Simulation summary

compound, space group, case, theory, result
CsK4CuO2S, P4/mmm, -, HISS+SOC, elastic tensor component C13 16.96 GPa; elastic tensor component C33 64.26 GPa; elastic tensor component C44 7.04 GPa; Voigt-Reuss-Hill Poisson ratio ν_VRH 0.313; aggregate compressional wave velocity VP 3.989 km s⁻¹; polycrystalline transverse sound velocity 2.083 km s⁻¹
NiPd3In4, Im-3m, -, r2SCAN, formation energy from the elements -0.43 eV/atom
zinc silicon nitride, I-42d, at 15 GPa, r2SCAN, average volume per atom 9.6 Å3/atom
Nb2CrMo3, R-3m, -, LDA, average volume per atom 15.7 Å3/atom
GaAl5PAs5, P3m1, -2.4% biaxial strain in the (0001) plane, PET-OMAD-S (machine-learned potential), E(ε) − E(0) 13.09 meV/atom; mean in-plane stress (negative in compression) -4.068 GPa
Ag2BrCl, Cmmm, -, BEEF-vdW, average volume per atom 32.5 Å3/atom
Sr4PBiO, I4mm, -, r²SCAN-L, average volume per atom 29.3 Å3/atom
SrCa3Ga2, P4mm, -, OFR2, formation energy from the elements -0.31 eV/atom
ScAl5N6, P-4m2, -, PET-MAD-S 1.6 (machine-learned potential), average volume per atom 11.1 Å3/atom
RbPSe3, Immm, -, r2SCAN, θD from elastic constants 122.3 K
Sc4As3S, Cmmm, -, PBEsol, compression modulus 96 GPa
NiAlIn, F-43m, -, PBEsol, average volume per atom 17.1 Å3/atom